According to CHGNet 0.3.0 (machine-learned potential), a sheet of In3Al2GaSe6 (+2.25% uniaxial strain along a shortest lattice vector) has a strain energy Es of 0.970 meV per atom and a uniaxial stress as force per unit width (positive for tension) of 0.459 N/m.
According to DFT-PBE, BFe3Zr3 in Fd-3m has an E_form of -0.2 eV/atom.
At the DFT-PBEsol level, GeSi7 in Pm shows a lattice parameter a of 6.353 Å, a unit-cell parameter b of 3.847 Å, a length of lattice vector c of 6.655 Å, a crystallographic density Dx of 2.749 g/cm^3, a mean nearest-neighbour distance of 2.353 Å and an angle β between the conventional lattice vectors a and c of 90.00 deg.
According to DFT-PBEsol, HfTiN2 in P4/mmm (-1% biaxial strain in the (001) plane) has a lattice parameter a of 3.065 Å, a length of lattice vector c of 4.380 Å, a crystallographic density Dx of 10.27 g/cm^3, a mean nearest-neighbour distance of 2.167 Å, a shortest Hf nearest-neighbour distance of 2.167 Å and a distance from hafnium to the furthest atom in its first coordination sphere of 2.190 Å.
According to DFT-PBEsol, Ba2O6SnTi in P4mm (-1.5% uniaxial strain along [110]) has a lattice parameter a of 5.686 Å, a length of lattice vector c of 4.156 Å, a crystallographic density Dx of 6.641 g/cm^3, a mean nearest-neighbour distance of 2.129 Å, a shortest O nearest-neighbour distance of 1.818 Å and a distance from oxygen to the furthest atom in its first coordination sphere of 2.085 Å.
At the DFT-PBEsol level, cubic strontium molybdenum trioxide shows a density of states within about 0.2 eV of the Fermi energy of 0.352 states/eV per atom.
According to DFT-PBE, BiCuMn2Te4 in Cm (+4.5% biaxial strain in the (010) plane) has an average volume per atom of 34 Å³/atom.
At the DFT-PBE level, a nanosheet of MoReSe4 (+1.5% uniaxial strain along a shortest lattice vector) shows a lattice parameter a of 3.294 Å, a unit-cell parameter b of 5.763 Å, a mean nearest-neighbour distance of 2.523 Å, a height difference Δz between the highest and lowest atoms of 3.546 Å, a shortest Mo nearest-neighbour distance of 2.547 Å and a distance from molybdenum to the furthest atom in its first coordination sphere of 2.600 Å.